DFT results

Task: estimate the r2SCAN+D3(BJ) result for Vac_Te⁰ (site 5 of 6) in InSb3Te6 [Cm] (30-atom cell, from the pure elements).
Answer: defect formation enthalpy ΔH_f 1.63 eV

Task: estimate the GGA-PBE result for P_N⁰ in In2AlNP2 [P3m1] (24-atom cell, from the pure elements) (remark: doubtful: it includes the strain energy of another functional's geometry).
Answer: defect formation enthalpy ΔH_f -0.72 eV

Q: What does WC give for W_Ta⁰ in Ta2W2CN3 [Cmm2] (32-atom cell, from the pure elements) (remark: doubtful: it includes the strain energy of another functional's geometry)?
A: The defect formation enthalpy ΔH_f is 1.74 eV.

Task: estimate the SevenNet-l3i5 (machine-learned potential) result for a neutral In-on-Al antisite in InGa2Al3P6 [P31m] (36-atom cell, from the pure elements).
Answer: defect formation enthalpy ΔH_f 0.91 eV

Q: What does GGA-PBE give for a neutral Nb vacancy in a sheet of NbWS3Se (36-atom cell, from the pure elements)?
A: The defect formation enthalpy ΔH_f is 6.55 eV.

Q: What does RPBE give for Vac_N⁰ in wurtzite AlN [P63mc] (36-atom cell, N-rich) (remark: doubtful: it includes the strain energy of another functional's geometry)?
A: The defect formation enthalpy ΔH_f is 5.98 eV.

Task: estimate the DFT-LDA result for Vac_Ta⁰ in TiTaAlC [P-3m1] (32-atom cell, from the pure elements) (remark: doubtful: it includes the strain energy of another functional's geometry).
Answer: defect formation enthalpy ΔH_f 4.26 eV

Q: What does PET-OMat-S (machine-learned potential) give for a neutral Mn-on-Si antisite in Mn2Co4GaSi [R-3m] (32-atom cell, from the pure elements)?
A: The defect formation enthalpy ΔH_f is 1.76 eV.

Q: What does DFT-LDA give for Vac_N⁰ in TaNbN2 [Imm2] (32-atom cell, from the pure elements)?
A: The defect formation enthalpy ΔH_f is 5.33 eV.

Q: What does r²SCAN give for Ti_i⁰ in BaSrTiSnO6 [Pmm2] (30-atom cell, from the pure elements) (remark: doubtful: it includes the strain energy of another functional's geometry)?
A: The defect formation enthalpy ΔH_f is 5.60 eV.

Q: What does r2SCAN+D3(BJ) give for Ga_As⁰ in Sc2Ta2GaAs [F222] (36-atom cell, from the pure elements) (remark: doubtful: it includes the strain energy of another functional's geometry)?
A: The defect formation enthalpy ΔH_f is 1.66 eV.

Task: estimate the r²SCAN result for In_i⁰ in Cs2AgInBr3Cl3 [Fmm2] (30-atom cell, from the pure elements).
Answer: defect formation enthalpy ΔH_f 1.62 eV

Task: estimate the optB88-vdW result for Vac_P⁰ in InP [I-4m2] (under +2% of biaxial strain in the (001) plane, 32-atom cell, In-rich) (remark: doubtful: it includes the strain energy of another functional's geometry).
Answer: defect formation enthalpy ΔH_f 1.82 eV

Task: estimate the GGA-PBE result for H_i⁰ in Pt4GeSi3 [Pm] (32-atom cell, from the pure elements) (remark: doubtful: it includes the strain energy of another functional's geometry).
Answer: defect formation enthalpy ΔH_f 1.55 eV

Q: What does rSCAN give for Cd_Te⁰ in zinc-blende CdTe [F-43m] (32-atom cell, Cd-rich) (remark: doubtful: it includes the strain energy of another functional's geometry)?
A: The defect formation enthalpy ΔH_f is 2.61 eV.

Q: What does DFT-LDA give for a neutral O vacancy in rutile TiO2 [P42/mnm] (24-atom cell, O-rich) (remark: doubtful: it includes the strain energy of another functional's geometry)?
A: The defect formation enthalpy ΔH_f is 5.08 eV.

Q: What does DFT-LDA give for Ca_Mg⁰ in CaMgH4 [P21/m] (24-atom cell, from the pure elements) (remark: doubtful: it includes the strain energy of another functional's geometry)?
A: The defect formation enthalpy ΔH_f is -1.90 eV.

Q: What does GGA-PBEsol give for Vac_Ti⁰ (site 2 of 2) in ZrTi3O8 [C222] (36-atom cell, from the pure elements)?
A: The defect formation enthalpy ΔH_f is 15.61 eV.

Task: estimate the SevenNet-0+D3(BJ) (machine-learned potential) result for F_i⁰ in cotunnite-type CaH2 (24-atom cell, Ca-rich).
Answer: defect formation enthalpy ΔH_f -3.80 eV

Q: What does GGA-PBEsol give for a neutral C vacancy (next to 3 Si and 1 Sn) in SnSiC2 [P3m1] (36-atom cell, from the pure elements)?
A: The defect formation enthalpy ΔH_f is 2.72 eV.

Q: What does GGA-PBEsol give for a neutral Ga vacancy (next to 4 As) in Ga2AsSb [R3m] (32-atom cell, from the pure elements)?
A: The defect formation enthalpy ΔH_f is 2.77 eV.

Q: What does GGA-PBEsol give for a neutral Th vacancy in ThSiO4 [I41/amd] (36-atom cell, from the pure elements)?
A: The defect formation enthalpy ΔH_f is 19.30 eV.

Task: estimate the PBE+D3(BJ) result for Vac_Se⁰ (site 1 of 4) in W3MoSe8 [P-6m2] (36-atom cell, from the pure elements).
Answer: defect formation enthalpy ΔH_f 3.18 eV

Q: What does r²SCAN give for Vac_Ti⁰ (site 1 of 3) in ZrTiN2 [Amm2] (24-atom cell, from the pure elements)?
A: The defect formation enthalpy ΔH_f is 2.43 eV.